Relaxed structures from a DFT study of SiCl4 adsorbed on Ru/Si-terminated CsCl-type RuSi(110) precovered with 6.2 CO per nm²

They can include metastable forms and reference structures, such as a clean host or a free molecule. Learned potentials proposed many of the starting structures, and made any amorphous part.

A slab (C6Cl4O6Ru32Si33), relaxed in rev-vdW-DF2 with the first 32 atoms held:
81
Lattice="10.1525 0 0 -3.3842 9.5719 0 0 0 25" pbc="T T F"
Ru 0.846 1.196 6
Si 3.384 1.196 6
Ru 5.922 1.196 6
Si 8.46 1.196 6
Si 0 3.59 6
Ru 2.538 3.59 6
Si 5.076 3.59 6
Ru 7.614 3.59 6
Ru -0.846 5.982 6
Si 1.692 5.982 6
Ru 4.23 5.982 6
Si 6.768 5.982 6
Si -1.692 8.375 6
Ru 0.846 8.375 6
Si 3.384 8.375 6
Ru 5.922 8.375 6
Si 0 0 8.072
Ru 2.538 0 8.072
Si 5.076 0 8.072
Ru 7.614 0 8.072
Ru -0.846 2.393 8.072
Si 1.692 2.393 8.072
Ru 4.23 2.393 8.072
Si 6.768 2.393 8.072
Si -1.692 4.786 8.072
Ru 0.846 4.786 8.072
Si 3.384 4.786 8.072
Ru 5.922 4.786 8.072
Ru -2.538 7.179 8.072
Si 0 7.179 8.072
Ru 2.538 7.179 8.072
Si 5.076 7.179 8.072
Ru 0.789 1.25 10.126
Si 3.377 1.19 10.131
Ru 5.994 1.16 10.124
Ru 2.486 3.642 10.125
Ru 0.91 8.345 10.121
Si 8.47 1.212 10.155
Si 5.045 3.549 10.161
Si 0.008 3.609 10.164
Ru 7.597 3.604 10.171
Ru -0.856 6.003 10.171
Si 1.706 5.997 10.158
Ru 4.248 5.974 10.175
Si 6.765 5.979 10.162
Si -1.67 8.408 10.155
Si 3.401 8.386 10.162
Ru 5.948 8.368 10.174
Ru 2.544 0.025 12.077
Ru 4.194 2.325 12.069
Si 0.065 0.034 12.189
Si 6.702 2.345 12.201
Si 3.372 4.701 12.223
Si 8.431 4.797 12.17
Si 5.094 7.15 12.187
Si 0.01 7.263 12.185
Si 5.05 0.015 12.336
Ru 7.68 0.037 12.313
Si 1.718 2.389 12.339
Ru -0.823 2.462 12.315
Ru 5.879 4.74 12.35
Ru 0.882 4.849 12.306
Ru 2.569 7.24 12.312
Ru 7.618 7.163 12.35
C 9.208 2.531 14.215
C 5.973 4.582 14.235
C 0.545 5.094 14.166
C 2.702 7.106 14.207
C -2.508 7.221 14.242
C 4.537 9.444 14.194
O 0.298 5.297 15.275
O 4.735 9.332 15.326
O 9.127 2.591 15.364
O 6.071 4.486 15.381
O 2.793 7.022 15.355
O -2.512 7.227 15.396
Cl 5.156 1.126 16.025
Cl 1.879 0.559 16.072
Cl 3.002 3.673 16.182
Si 3.366 1.759 16.773
Cl 3.419 1.674 18.8

A slab (C6Cl4O6Ru32Si33), relaxed in rev-vdW-DF2 with the first 32 atoms held:
81
Lattice="10.1525 0 0 -3.3842 9.5719 0 0 0 25" pbc="T T F"
Ru 0.846 1.196 6
Si 3.384 1.196 6
Ru 5.922 1.196 6
Si 8.46 1.196 6
Si 0 3.59 6
Ru 2.538 3.59 6
Si 5.076 3.59 6
Ru 7.614 3.59 6
Ru -0.846 5.982 6
Si 1.692 5.982 6
Ru 4.23 5.982 6
Si 6.768 5.982 6
Si -1.692 8.375 6
Ru 0.846 8.375 6
Si 3.384 8.375 6
Ru 5.922 8.375 6
Si 0 0 8.072
Ru 2.538 0 8.072
Si 5.076 0 8.072
Ru 7.614 0 8.072
Ru -0.846 2.393 8.072
Si 1.692 2.393 8.072
Ru 4.23 2.393 8.072
Si 6.768 2.393 8.072
Si -1.692 4.786 8.072
Ru 0.846 4.786 8.072
Si 3.384 4.786 8.072
Ru 5.922 4.786 8.072
Ru -2.538 7.179 8.072
Si 0 7.179 8.072
Ru 2.538 7.179 8.072
Si 5.076 7.179 8.072
Ru 5.854 1.237 10.125
Ru 4.291 5.932 10.127
Ru 5.978 8.331 10.124
Ru 0.785 8.412 10.122
Si 3.391 8.382 10.132
Ru 0.826 1.2 10.174
Si 3.371 1.192 10.163
Si 8.44 1.162 10.157
Si 0.001 3.589 10.163
Ru 2.516 3.602 10.176
Si 5.068 3.582 10.156
Ru 7.627 3.568 10.17
Ru -0.83 5.97 10.173
Si 1.721 6.022 10.16
Si 6.767 5.972 10.164
Si -1.698 8.366 10.158
Ru 2.586 7.232 12.072
Ru 4.207 9.554 12.073
Si 6.743 2.321 12.199
Si 1.659 2.398 12.187
Si -1.674 4.763 12.167
Si 3.394 4.868 12.193
Si 0.087 7.217 12.19
Si 6.708 9.535 12.219
Ru 4.187 2.374 12.312
Ru 9.307 2.377 12.349
Ru 5.925 4.735 12.316
Ru 7.591 7.149 12.306
Si 5.065 7.211 12.343
Ru -0.87 9.538 12.313
Si 1.72 9.564 12.334
Ru 0.859 4.824 12.351
C 2.398 0.046 14.212
C 9.124 2.408 14.234
C 3.944 2.581 14.189
C 6.036 4.663 14.217
C 0.898 4.869 14.242
C -2.206 6.928 14.166
O 3.757 2.737 15.318
O -1.939 6.758 15.276
O 2.318 0.088 15.363
O 9.005 2.47 15.38
O 6.113 4.601 15.366
O 0.905 4.875 15.397
Cl 6.145 0.494 16.012
Cl 3.319 6.787 16.08
Cl 5.879 8.886 16.203
Si 3.948 8.593 16.777
Cl 3.83 8.626 18.803

A slab (C6Cl4O6Ru32Si33), relaxed in rev-vdW-DF2 with the first 32 atoms held:
81
Lattice="10.1525 0 0 -3.3842 9.5719 0 0 0 25" pbc="T T F"
Ru 0.846 1.196 6
Si 3.384 1.196 6
Ru 5.922 1.196 6
Si 8.46 1.196 6
Si 0 3.59 6
Ru 2.538 3.59 6
Si 5.076 3.59 6
Ru 7.614 3.59 6
Ru -0.846 5.982 6
Si 1.692 5.982 6
Ru 4.23 5.982 6
Si 6.768 5.982 6
Si -1.692 8.375 6
Ru 0.846 8.375 6
Si 3.384 8.375 6
Ru 5.922 8.375 6
Si 0 0 8.072
Ru 2.538 0 8.072
Si 5.076 0 8.072
Ru 7.614 0 8.072
Ru -0.846 2.393 8.072
Si 1.692 2.393 8.072
Ru 4.23 2.393 8.072
Si 6.768 2.393 8.072
Si -1.692 4.786 8.072
Ru 0.846 4.786 8.072
Si 3.384 4.786 8.072
Ru 5.922 4.786 8.072
Ru -2.538 7.179 8.072
Si 0 7.179 8.072
Ru 2.538 7.179 8.072
Si 5.076 7.179 8.072
Ru 0.782 1.242 10.138
Si 3.364 1.176 10.146
Ru 4.298 5.935 10.141
Si 1.715 6.005 10.144
Si 3.371 8.346 10.144
Si -1.68 8.402 10.146
Ru 0.848 8.374 10.077
Ru 5.916 1.192 10.171
Si 8.451 1.194 10.161
Si -0.001 3.6 10.161
Ru 2.538 3.59 10.175
Si 5.077 3.58 10.161
Ru 7.615 3.589 10.18
Ru -0.844 5.99 10.171
Si 6.778 5.985 10.161
Ru 5.922 8.375 10.175
Ru 2.537 0 12.083
Ru 2.548 7.171 12.085
Si 0.022 0.025 12.221
Si 1.676 2.363 12.22
Si 6.75 2.372 12.2
Si -1.678 4.81 12.201
Si 3.4 4.811 12.228
Si 0.028 7.217 12.22
Si 5.058 7.156 12.228
Si 1.666 9.532 12.22
Ru 4.208 2.379 12.331
Ru 9.295 2.401 12.337
Ru 0.855 4.806 12.323
Ru 5.942 4.772 12.343
Ru -2.532 7.205 12.331
Ru 4.214 9.556 12.323
C 4.089 2.258 14.219
C 9.209 2.462 14.238
C 6.02 4.717 14.241
C 0.964 4.855 14.21
C -2.458 7.357 14.219
C 4.203 9.438 14.21
O 3.997 2.187 15.368
O 9.143 2.508 15.389
O 6.084 4.671 15.393
O 1.026 4.853 15.363
O -2.423 7.468 15.368
O 4.224 9.38 15.363
Cl 1 8.262 15.733
Cl 3.588 6.437 16.787
Si 1.994 7.559 17.385
Cl 0.721 6.419 18.482
Cl 2.637 9.139 18.487

A slab (C6Cl4O6Ru32Si33), relaxed in rev-vdW-DF2 with the first 32 atoms held:
81
Lattice="10.1525 0 0 -3.3842 9.5719 0 0 0 25" pbc="T T F"
Ru 0.846 1.196 6
Si 3.384 1.196 6
Ru 5.922 1.196 6
Si 8.46 1.196 6
Si 0 3.59 6
Ru 2.538 3.59 6
Si 5.076 3.59 6
Ru 7.614 3.59 6
Ru -0.846 5.982 6
Si 1.692 5.982 6
Ru 4.23 5.982 6
Si 6.768 5.982 6
Si -1.692 8.375 6
Ru 0.846 8.375 6
Si 3.384 8.375 6
Ru 5.922 8.375 6
Si 0 0 8.072
Ru 2.538 0 8.072
Si 5.076 0 8.072
Ru 7.614 0 8.072
Ru -0.846 2.393 8.072
Si 1.692 2.393 8.072
Ru 4.23 2.393 8.072
Si 6.768 2.393 8.072
Si -1.692 4.786 8.072
Ru 0.846 4.786 8.072
Si 3.384 4.786 8.072
Ru 5.922 4.786 8.072
Ru -2.538 7.179 8.072
Si 0 7.179 8.072
Ru 2.538 7.179 8.072
Si 5.076 7.179 8.072
Ru 2.606 3.545 10.128
Ru 4.29 5.946 10.124
Ru -0.899 6.025 10.12
Si 1.692 5.98 10.132
Ru 0.781 8.426 10.127
Ru 0.826 1.216 10.174
Si 3.387 1.202 10.155
Ru 5.94 1.179 10.171
Si 8.46 1.194 10.163
Si 0.025 3.624 10.156
Si 5.086 3.593 10.165
Ru 7.631 3.584 10.172
Si 6.771 5.988 10.159
Si 3.36 8.336 10.161
Si -1.696 8.384 10.163
Ru 5.909 8.383 10.175
Ru 0.883 4.812 12.074
Ru 2.493 7.142 12.072
Si 10.121 0.007 12.186
Si 6.787 2.367 12.17
Si 1.7 2.467 12.19
Si -1.61 4.824 12.188
Si 5.005 7.14 12.22
Si 1.667 9.5 12.201
Ru 2.519 0.045 12.314
Ru 4.276 2.395 12.317
Ru 9.294 2.412 12.349
Si 3.373 4.812 12.339
Ru 5.934 4.814 12.305
Ru -2.509 7.189 12.312
Si 0.023 7.162 12.336
Ru 4.221 9.526 12.349
C 2.297 0.221 14.196
C 4.364 2.334 14.22
C -0.802 2.437 14.24
C 6.298 4.579 14.162
C 7.468 7.286 14.206
C 4.022 9.566 14.232
O 2.127 0.368 15.329
O 6.577 4.41 15.269
O 7.273 0.056 15.377
O 4.434 2.291 15.37
O -0.79 2.422 15.395
O 7.355 7.347 15.353
Cl 1.046 7.661 16.027
Cl 1.571 4.377 16.073
Cl 4.155 6.451 16.184
Si 2.226 6.173 16.773
Cl 2.127 6.197 18.8

A slab (C6Cl4O6Ru32Si33), relaxed in rev-vdW-DF2 with the first 32 atoms held:
81
Lattice="10.1525 0 0 -3.3842 9.5719 0 0 0 25" pbc="T T F"
Ru 0.846 1.196 6
Si 3.384 1.196 6
Ru 5.922 1.196 6
Si 8.46 1.196 6
Si 0 3.59 6
Ru 2.538 3.59 6
Si 5.076 3.59 6
Ru 7.614 3.59 6
Ru -0.846 5.982 6
Si 1.692 5.982 6
Ru 4.23 5.982 6
Si 6.768 5.982 6
Si -1.692 8.375 6
Ru 0.846 8.375 6
Si 3.384 8.375 6
Ru 5.922 8.375 6
Si 0 0 8.072
Ru 2.538 0 8.072
Si 5.076 0 8.072
Ru 7.614 0 8.072
Ru -0.846 2.393 8.072
Si 1.692 2.393 8.072
Ru 4.23 2.393 8.072
Si 6.768 2.393 8.072
Si -1.692 4.786 8.072
Ru 0.846 4.786 8.072
Si 3.384 4.786 8.072
Ru 5.922 4.786 8.072
Ru -2.538 7.179 8.072
Si 0 7.179 8.072
Ru 2.538 7.179 8.072
Si 5.076 7.179 8.072
Ru 5.865 1.253 10.124
Ru 4.3 5.948 10.126
Ru 5.99 8.345 10.125
Ru 0.796 8.426 10.121
Si 3.38 8.367 10.131
Ru 0.832 1.211 10.175
Si 3.389 1.216 10.162
Si 8.433 1.154 10.161
Si -0.002 3.586 10.162
Ru 2.523 3.612 10.174
Si 5.088 3.604 10.155
Ru 7.634 3.579 10.171
Ru -0.823 5.981 10.171
Si 1.715 6.014 10.155
Si 6.785 5.997 10.164
Si -1.683 8.394 10.158
Ru 2.559 7.194 12.077
Ru 4.179 9.515 12.069
Si 6.746 2.315 12.202
Si 1.659 2.4 12.186
Si -1.673 4.763 12.17
Si 3.394 4.86 12.188
Si 0.076 7.217 12.185
Si 6.693 9.533 12.223
Ru 2.585 0.052 12.312
Ru 9.277 2.338 12.35
Ru 4.245 2.468 12.313
Ru 5.98 4.833 12.315
Ru -2.489 7.234 12.306
Si 5.063 7.202 12.339
Si 1.715 9.553 12.336
Ru 0.831 4.784 12.35
C 2.42 0.131 14.208
C 9.106 2.371 14.236
C 3.999 2.649 14.191
C 6.079 4.745 14.216
C 0.873 4.832 14.241
C -2.148 7.001 14.167
O 3.82 2.805 15.322
O -1.876 6.837 15.277
O 2.314 0.189 15.356
O 8.992 2.43 15.383
O 6.157 4.695 15.366
O 0.878 4.833 15.396
Cl 6.12 0.497 16.014
Cl 3.231 6.782 16.097
Cl 5.834 8.828 16.168
Si 3.906 8.579 16.773
Cl 3.819 8.628 18.8

A slab (C6O6Ru32Si32), relaxed in rev-vdW-DF2 with the first 32 atoms held:
76
Lattice="10.1525 0 0 -3.3842 9.5719 0 0 0 25" pbc="T T F"
Ru 0.846 1.196 6
Si 3.384 1.196 6
Ru 5.922 1.196 6
Si 8.46 1.196 6
Si 0 3.59 6
Ru 2.538 3.59 6
Si 5.076 3.59 6
Ru 7.614 3.59 6
Ru -0.846 5.982 6
Si 1.692 5.982 6
Ru 4.23 5.982 6
Si 6.768 5.982 6
Si -1.692 8.375 6
Ru 0.846 8.375 6
Si 3.384 8.375 6
Ru 5.922 8.375 6
Si 0 0 8.072
Ru 2.538 0 8.072
Si 5.076 0 8.072
Ru 7.614 0 8.072
Ru -0.846 2.393 8.072
Si 1.692 2.393 8.072
Ru 4.23 2.393 8.072
Si 6.768 2.393 8.072
Si -1.692 4.786 8.072
Ru 0.846 4.786 8.072
Si 3.384 4.786 8.072
Ru 5.922 4.786 8.072
Ru -2.538 7.179 8.072
Si 0 7.179 8.072
Ru 2.538 7.179 8.072
Si 5.076 7.179 8.072
Ru 5.997 1.146 10.135
Ru 0.772 1.247 10.135
Si 3.383 1.195 10.133
Ru 2.49 3.623 10.118
Ru 0.894 8.342 10.117
Si 8.46 1.197 10.157
Si -0.006 3.596 10.167
Si 5.05 3.558 10.159
Ru 7.584 3.607 10.167
Ru -0.851 5.985 10.175
Si 1.692 5.983 10.159
Ru 4.235 5.979 10.175
Si 6.768 5.982 10.163
Si -1.667 8.405 10.159
Si 3.391 8.37 10.167
Ru 5.953 8.358 10.167
Ru 2.527 0.054 12.074
Ru 4.237 2.334 12.074
Si 0.044 0.011 12.2
Si 6.724 2.38 12.199
Si 3.37 4.698 12.198
Si 8.421 4.784 12.197
Si 5.113 7.178 12.196
Si 0.013 7.263 12.197
Si 1.74 2.391 12.313
Ru 9.243 2.444 12.316
Ru 0.888 4.763 12.304
Ru 5.857 4.799 12.348
Ru -2.476 7.161 12.347
Ru 2.499 7.208 12.303
Ru 4.298 9.525 12.316
Si 1.64 9.571 12.317
C 7.535 0.038 14.213
C -0.762 2.355 14.213
C 5.868 4.628 14.236
C 0.601 4.988 14.177
C 2.777 6.98 14.177
C -2.492 7.33 14.235
O 0.409 5.145 15.304
O 2.965 6.824 15.304
O 7.433 0.093 15.36
O -0.657 2.301 15.36
O 5.869 4.52 15.385
O -2.496 7.436 15.385
